Simulation summary

DFT-LDA gives AlN3ScY in C2/m, monoclinic (remark: doubtful: it includes the strain energy of another functional's geometry) a formation energy of -1.8 eV/atom.
r2SCAN meta-GGA gives AsGa3In2P4 in Imm2, orthorhombic a calculated band gap of 1.1 eV.